1. Y12Co6Si in Im-3: DFT-r2SCAN compression modulus 57 GPa